DFT results

## C35H27N3O2 (C2)
r2SCAN+rVV10 results
shortest C–H distance: 1.08 Å
shortest C–N distance: 1.27 Å
shortest C–O distance: 1.36 Å
nearest-neighbour spacing d(C–C): 1.39 Å

## Ti3SiN4 (#221)
DFT-r2SCAN results
main component Vzz of the EFG tensor at Ti: -0.52 ×10²¹ V/m²
EFG asymmetry parameter η at the Ti site: 0.02
Ti quadrupolar coupling constant CQ (absolute value): 3.11 MHz
highest pure quadrupole resonance frequency of titanium: 0.667 MHz
main component Vzz of the EFG tensor at Si: -0.01 ×10²¹ V/m²

## Na2Ni(SeO4)2·2H2O (#2)
r2SCAN+U results
modulus of elasticity in shear: 26.2 GPa
elastic modulus (E): 67.0 GPa
Poisson's ratio: 0.28
ρ: 3.51 g/cc
hydrostatic bulk modulus: 48.6 GPa
universal anisotropic index: 0.72

## RbPrW2O8 (#15)
r2SCAN shifted to the HSE06 gap results
index of refraction at 589 nm for light polarized 57° from the c-axis: 2.05
RI at 589 nm (vibration direction 17° from a): 2.09
refractive index for 589 nm light polarised parallel to the b-axis: 2.10

## Cr3Fe (#223)
DFT-r2SCAN results
nearest-neighbour spacing d(Cr–Cr): 2.29 Å
shortest Cr–Fe distance: 2.56 Å

## BaTl2Sb (P4mm)
r2SCAN+rVV10 results
reflectance at 450 nm: 58 %
reflectance at 550 nm: 49 %
reflectance at 633 nm: 49 %
reflectance at 650 nm: 48 %

## Au2P2Se6 (#12)
r2SCAN+rVV10 results
ratio of absorption cross-section to particle volume for a small sphere suspended in water at wavelengths of 400 to 700 nm: 9.5 μm²/μm³
ratio of absorption cross-section to particle volume for a small sphere suspended in water at wavelengths of 700 to 1350 nm: 7.1 μm²/μm³

## BiMgO(AsO4) (#2)
DFT-r2SCAN results
ΔE(VB1–VB2): 0.38 eV